With a mean-field microkinetic model on r2SCAN+rVV10//rev-vdW-DF2 (worse than guessing on published processes), we obtain for thermal ALD of NbSi2 on Si-terminated NbSi2(10-12) from NbCp(CO)4, then SiH3N(CH3)2 (doses: 10 Pa for 2 s then 100 Pa for 10 s, with 5 s purges) (remark: this model missed its lab check; the model has no sink for the precursor's carbon, so any that stays limits growth; saturation is unsure, as dense layers rebuild the surface; no growth of NbSi2; that may be false, as this functional puts deposition too far uphill) a net per-cycle Si growth at 100 °C of 0.0051 atoms/nm².

With ωB97X-D3(BJ), we obtain for the gas-phase formation of CH3SiH(CH3)PH2 and CH4 from SiH(CH3)3 and PH3 by protonolysis an entropy of activation at 298 K with respect to the free reactants (singlet channel, 1 bar standard state) of -142.2 J/(mol K) and a zero-point energy of the singlet transition state relative to the separated reactants of 1.2 kJ mol⁻¹.

Calculations on the gas-phase electron-impact dissociative ionization e + Fe(CO)4(PF3) → Fe(CO)4⁺ + PF3 + 2e with PBE0-D3(BJ)//ωB97X-D3(BJ) (remark: not checked against measurements; the double hybrid and the other functionals disagree; a ground state's spin is unsure) yield a thermodynamic energy threshold E_thr at 0 K of 8.84 eV.

With r2SCAN+rVV10//rev-vdW-DF2, we obtain for the reaction CuI* → Cu* + I* on Al-terminated θ-CuAl2(001) precovered with 19.2 H per nm² (1.46 nm² cell) (remark: the same calculation in rev-vdW-DF2 missed its lab check on clean surfaces' barriers; the layer rearranges into a higher form than its reference, and a lower one may exist; no saddle was found on the path) an E_max(proposed path) − E(adsorbed reactant) of 0.66 eV, a highest energy on the proposed pathway, referenced to products adsorbed on separate slabs of 0.74 eV, an E_max(proposed path) − E(gas-phase reactant) of -3.37 eV and a shift in the gas-referenced energy maximum of the proposed path relative to the clean surface of 0.02 eV.

Calculations on In at the Σ11 (113)[1-10] symmetric tilt grain boundary in bcc Mo (one solute atom per 0.99 nm²) with RPBE (remark: only its sign in r2SCAN was checked against measurements) yield a Rice-Wang strengthening energy per solute atom (positive = strengthening, negative = embrittling), solute in its most stable site on either fracture surface of -1.08 eV.

Calculations on BCl3 on OH/H-terminated GaAs(110), one OH per top Ga and one H per top As (adsorbed without dissociation, 0.74/nm²) with ωB97M-V//r2SCAN+rVV10 (remark: not checked against measurements; the surface is metastable, as it has a lower form; at best metastable, as a reacted form is lower in r2SCAN+rVV10) yield an adsorption energy, negative when adsorption is favourable of -1.81 eV.

Calculations on an O atom (bonded to 3 In and 1 Zn; to 4 In without the defect; 3.08 Å from the defect) at an O vacancy (charge +2; the missing O was bonded to 2 In and 2 Zn; nearest metals Zn at 2.1 Å, In at 2.3 Å, Zn at 2.5 Å, In at 3.0 Å and In at 3.6 Å) in amorphous InZnO_x (In/Zn = 1/1) with LAK on r2SCAN geometries (remark: such values missed their lab check; a learned potential made the glass; includes a lasting rearrangement of the glass) yield a ¹⁷O QCC (C_Q) of 3.22 MHz.

Calculations on dissolved Sc in W in Pm-3n with PBEsol on r2SCAN geometries (remark: the same calculation in r2SCAN missed its lab check on differences between solutes) yield an equilibrium E_a for diffusion via vacancies, from the ground-state site of 6.55 eV.

With TASK, we obtain for a Ge vacancy near the interface of pseudomorphic Si on Si0.75Ge0.25(001) (7.5 Å deep in Si0.75Ge0.25 from interface 1, site coordinated by 2 Ge and 2 Si) (remark: one site in one model; a nearby site is lower; a lower state of another sort isn't counted; includes a wider rearrangement of the stack; the same calculation in HSE06 missed its lab check) a defect transition level (-1/-2) above E_V of Si0.75Ge0.25 of 0.57 eV.

With harmonic transition-state theory on optB88-vdW//rev-vdW-DF2, we obtain for the reaction CHCCHCHO* → CHCCHCO* + H* on Rh(100) (remark: the same calculation in rev-vdW-DF2 missed its lab check on barriers) a log10 k_f(200 °C) in s⁻¹ of 8.0, a log10 k_f(300 °C) in s⁻¹ of 9.0, a log10 k_f(400 °C) in s⁻¹ of 9.8 and a log10 of the reverse rate coefficient in s⁻¹ per surface site at 300 °C, for unit coverages of the reacting species of 7.3.

With HSE06, we obtain for O vacancy close to the Si(001)/HfSiO4 interface (depth 2.9 Å in a-HfSiO4 from interface 2, the lower face of Si(001), with 3 Hf nearest neighbours) (remark: one site in one model; a metastable level; includes a wider rearrangement of the stack; the carrier is trapped on other atoms nearby; not converged with the cell's size; a lower structure may be missing; this method missed its lab check; includes rebonding) a total mass-weighted displacement, +2/+1 of 9.2 amu^½ Å.

With LAK on r2SCAN geometries, we obtain for a Zn atom (bonded to 5 O; to 4 O without the defect; 2.45 Å from the defect) at interstitial H (charge -1; as a hydroxyl; nearest metals Zn at 2.4 Å, Zn at 2.4 Å, Ga at 2.6 Å, In at 2.7 Å and Ga at 3.0 Å) in a-In–Ga–Zn–O with cation ratio In:Ga:Zn = 1:3:6 (remark: such values missed their lab check; a learned potential made the glass; metals trap two of the electrons, and in HSE06 such forms are almost never as stable as charge +1; includes a lasting rearrangement of the glass) a QCC C_Q for Zn-67 of 23.7 MHz.

Calculations on the gas-phase reaction CH3CH2NH2 → C2H5 + NH2 with a collision-limit estimate on PBE0-D3(BJ) with Lindemann falloff (remark: not checked against measurements) yield an upper bound on the rate constant as log10(k/s⁻¹), 300 °C, 100 Pa N2 of -12.6.

With LC-ωPBE-D3(BJ)/SMD//B3LYP-D4, we obtain for the aqueous cleavage of the Sc-N bond of ScCl2(H2O)-NHSc(OH)2(H2O) (a cluster model of ScN) by HF2⁻ (3 further explicit waters, etchant at 1 mol/L, a path on which the metal first binds the new group) (remark: this method missed its lab check; includes the metal's uptake of water; the metal may hold too few waters; forms with a further bridge, which can be much lower, were left out) a ΔG of the reactant complex vs. separated reactants (25 °C) of -96.6 kJ mol⁻¹, a G(TS1) − G(separated reactants) for Sc–F formation at 25 °C of -57.9 kJ mol⁻¹, a ΔG for forming the first intermediate, with the bond unbroken and a new non-water ligand on the metal, from the separate reactants at 25 °C of -131.9 kJ mol⁻¹, a Gibbs energy of the Sc–F bond-forming transition state (TS2) at 25 °C measured from the reactants at infinite separation of -93.3 kJ mol⁻¹, a Gibbs energy of the 2nd intermediate with respect to the infinitely separated reactants at 25 °C (bond retained, new group other than water coordinated to the metal) of -155.4 kJ mol⁻¹ and a ΔG of the product complex vs. separated reactants (25 °C) of -221.2 kJ mol⁻¹.

With HISS, we obtain for a carbon–vacancy defect pair (CO–VO) in m-HfO2 (at O sites with 3 Hf neighbors (average 2.08 Å) and 3 Hf neighbors (average 2.08 Å), spin moment 1 μB in the +3 charge state and 0 μB in the +2 charge state, with the +2 charge state in a metastable structure) (remark: it has rearranged away from the named sites; one charge is never the lowest (negative U); this method missed its lab check) a (3+/2+) thermodynamic transition level above the valence band edge of 3.58 eV and a (3+/2+) thermodynamic transition level below the conduction band edge of 3.00 eV.

With binary-encounter-Bethe (BEB) theory on G0W0 levels//ωB97X-D3(BJ), we obtain for gaseous Rh(MeCp) (name: (methylcyclopentadienyl)rhodium) (remark: not checked against measurements) a Maxwellian electron-impact ionization rate coefficient at T_e = 2 eV of 2.2e-15 m³/s, a Maxwellian electron-impact ionization rate coefficient at T_e = 3 eV of 1.1e-14 m³/s, a Maxwellian electron-impact ionization rate coefficient at T_e = 5 eV of 5e-14 m³/s and a Maxwellian electron-impact ionization rate coefficient at T_e = 10 eV of 2e-13 m³/s.

With RPBE, we obtain for Pd_1 on clean TiC(100) (unreacted adsorbed state) (remark: the same calculation in r2SCAN+rVV10 missed its lab check) an energy gain on adsorption of an isolated atom, E(slab) + E(free atom) − E(adatom/slab) of 2.55 eV.

Calculations on a Si atom (bonded to 3 O at 1.62 to 1.66 Å and 1 Si at 2.51 Å; 1.2 Å from the defect's centre; 2.5 Å into the amorphous SiO2 from the Si/SiO2 interface at the channel's upper face) at an O vacancy (charge 0; 2.2 Å into the amorphous SiO2 from the Si/SiO2 interface at the channel's upper face) in a stack of ZrO2/SiO2 bilayer on (001) silicon with r2SCAN ΔSCF on HSE06 geometries (remark: atoms' shifts narrowly missed their lab check; one small model of the interface; the frozen core made Si's shifts 12% too large in test molecules) yield a defect-induced shift in the Si 2p binding energy of the same atom of -0.75 eV.

With r2SCAN, we obtain for an O atom (bonded to 4 In at 2.17 to 2.29 Å) in amorphous InGaO_x (In/Ga = 2/1) (pristine, quenched model 7) (remark: such values missed their lab check; a learned potential made the glass) a ¹⁷O QCC (C_Q) of -2.14 MHz and an asymmetry η_Q of the quadrupole coupling tensor of 0.89.

With r2SCAN, we obtain for GaSb in F-43m (under uniaxial compression along [100], all other stress components relaxed) a lateral strain ε_lat normal to the plane containing the load axis and [010] at 12% longitudinal compressive strain of 4.4 %, a lateral strain ε_lat normal to the plane containing the load axis and [010] at 14% longitudinal compressive strain of 5.4 %, a lateral strain ε_lat normal to the plane containing the load axis and [010] at 16% longitudinal compressive strain of 6.3 %, a lateral strain ε_lat normal to the plane containing the load axis and [010] at 18% longitudinal compressive strain of 7.3 % and a lateral strain ε_lat normal to the plane containing the load axis and [010] at 20% longitudinal compressive strain of 8.3 %.

With optB88-vdW//rev-vdW-DF2, we obtain for Ni(tmeda)Cl2* + Si* → Ni(tmeda)Cl* + SiCl* over Ni(111) (tmeda: tetramethylethylenediamine) (remark: this method puts whole depositions too far uphill) an energy of reaction with all species adsorbed separately of -1.11 eV.

Calculations on CHC adsorbed on Ru/Si-terminated CsCl-type RuSi(110) precovered with 9.3 SiCl per nm² (supercell area of 0.97 nm²) with optB88-vdW//rev-vdW-DF2 (remark: the same calculation in rev-vdW-DF2 missed its lab check on clean surfaces; the surface itself rearranges; the layer rearranges into a lower form than its reference) yield a formation energy referenced to gas-phase CH4 and H2 of 4.66 eV and an adsorption energy penalty vs. the clean surface (positive = weaker binding) of 1.36 eV.

Calculations on the reaction Zr-O + NH3 → Zr-NH2 + H-O of one molecule with one Zr-O bond in a-Zr2Al2O7 (at one representative 2.17 Å Zr–O bond, attacked Zr coordinated by 8 O, leaving O by 1 Al and 2 Zr at 97° and 112° to that bond) with transition-state theory on r2SCAN+rVV10 (remark: not checked against measurements; a learned potential made the glass; other bonds change too; may be several orders of magnitude too high; the search is unsure in glasses with a metal; includes the molecule's move from another atom, where it may react more easily; the attacked bond doesn't fully break; no tunnelling or back reaction) yield a log10 of the rate constant in s⁻¹ from the pre-reaction complex at 25 °C of -27.9.

With RPBE//r2SCAN+rVV10, we obtain for the reaction Al(CH3)2* → AlCH3* + CH3* (decomposition of an adsorbed fragment; the group's CH3 moves to a surface Al atom that is three or more bonds from its site, and its Al atom bonds to a surface N atom that is two bonds from its site) at two bonded surface atoms (Al-H and N-Al(CH3)2) on otherwise clean AlN(10-10) (1.23 nm² cell) (remark: not checked against measurements) a ΔE_r of -0.30 eV and a reaction energy (to the product, at the best site found) of -0.51 eV.

Calculations on the band of the antisymmetric Sn-Cl stretch of Cl bonded to Sn (2 modes per cell) at the reacting site after the step SnCl4(g) → SnCl3* + Cl* (at two bonded surface atoms (bare Si and bare Si)) on otherwise hydrogen-terminated Si(110) surface (1.3 nm² surface cell) with r2SCAN+rVV10 (remark: the product may have lower forms) yield a lower end of the band's harmonic frequency range of 350 cm-1 and a ν̃_harm of the band's highest-wavenumber component of 359 cm-1.

With r2SCAN+rVV10, we obtain for the reaction Ca(Me2amd)* + F* + H(Me2amd)(g) → Ca(Me2amd)2* + HF(g) (Me2amd = N,N'-dimethylacetamidinate) at a top Ca atom (originally bonded to 7 F) on CaF2 (111) (1.52 nm² supercell) (remark: not checked against measurements; a state may be metastable) a reaction energy ΔE for taking up the ligand of 1.19 eV.

Calculations on the reaction TiCpCl3* → TiCpCl2* + Cl* on Si-terminated C54-TiSi2(111) precovered with 7.3 CH3 per nm² (supercell area of 1.36 nm²) with r2SCAN+rVV10//rev-vdW-DF2 (remark: the same calculation in rev-vdW-DF2 missed its lab check on clean surfaces' barriers; the barrier may be too high, as the path starts above the reactants' lowest state; the surface itself rearranges; counts from the reactant's rearranged layer; the top may be too high, as its layer is in a higher form than the reactant's; may include a further rebuilding of the surface; it binds differently on the clean surface) yield an E_TS(covered) − E_TS(clean), both relative to the gas phase of 0.57 eV.

With r2SCAN+rVV10, we obtain for FE Hf0.5Zr0.5O2(111) (Pca2_1) between (111)-oriented iridium plates with no voltage across them (6 cation planes thick, ordered alloy, fcc Ir strained to fit the film, abrupt single-domain model, polarization counted from cubic fluorite, with 1/2 O added and 1/2 H added for each outermost cation at its top interface, at the top electrode) (remark: this method missed its lab check; includes any change in the interface's bonding) a change in electron Schottky barrier height on polarization reversal (P away from minus toward the electrode) of -0.35 eV and an effective interfacial screening length of -0.043 Å.

Calculations on an O atom (bonded to 4 Zn; 3.85 Å from the defect) at interstitial H (charge +1; as a hydroxyl; nearest metals Zn at 2.4 Å, Zn at 2.4 Å, Zn at 2.5 Å, Zn at 2.6 Å and Zn at 2.8 Å) in amorphous GaZnO_x (Ga/Zn = 1/5) with r2SCAN (remark: not checked against measurements; a learned potential made the glass; includes a lasting rearrangement of the glass; without the cell's charged background, about 0.2 eV higher per unit of positive charge; with the core hole its sign may differ) yield an initial-state ΔBE(O 1s) vs. the O mean in the defect-free film of 0.01 eV and an initial-state chemical shift of the O 1s XPS binding energy from the same atom's defect-free value of -0.02 eV.

With harmonic transition-state theory on rev-vdW-DF2, we obtain for the surface reaction Si2H6* → SiH3SiH2* + H* on silicon-terminated CoSi2(111) precovered with 5.4 SiCl/nm² (supercell area of 1.12 nm²) (remark: this method missed its lab check on clean surfaces' barriers; an adsorbed state may be short-lived) a log10 of the reverse rate coefficient in s⁻¹ per surface site at 300 °C, for unit coverages of the reacting species of 1.8.

With PBEsol ΔSCF on r2SCAN geometries, we obtain for tantalum on the gallium site (TaGa) in CuAu-I ordered In0.5Ga0.5As in P-4m2 (In and Ga in alternate (001) planes (the real alloy is mostly random), charge +2, atom: As with 1 Ta at 2.47 Å, 1 Ga at 2.56 Å and 2 In at 2.70 Å, 2.5 Å from the defect) (remark: such values missed their lab check; one k-point can split like atoms by about 0.3 eV; less sure, as charge may have moved towards the hole) an As 3d XPS chemical shift relative to the defect-free host of 0.42 eV.

With r2SCAN, we obtain for a free-standing (111) slab, 1.77 nm thick, of CoSi in P213 (asymmetric slab of 28 atomic layers, Co-terminated top surface cut 0.71 Å above the next Si layer, T = 300 K, transport along [10-1], projected onto atomic spheres) (remark: magnetic here, unlike the bulk, perhaps spuriously; functionals differ widely on its moments) a ballistic conductance projected onto layer 19 from the top (Co), normalised to the total of 12.3 %, a ballistic conductance projected onto layer 20 from the top (Si), normalised to the total of 0.3 %, a ballistic conductance projected onto layer 21 from the top (Co), normalised to the total of 3.9 %, a ballistic conductance projected onto layer 22 from the top (Si), normalised to the total of 0.9 %, a ballistic conductance projected onto layer 23 from the top (Co), normalised to the total of 12.0 % and a ballistic conductance projected onto layer 24 from the top (Si), normalised to the total of 0.7 %.